Computed values

Crystal  Symmetry  System  Theory  Shortest La–Se bond length, q = +1 [Å]  off-centre displacement of the La atom at charge +1 [Å]
rock salt PbSe  Fm-3m, No. 225  lanthanum-for-lead substitution  r2SCAN+rVV10  3.01  0.01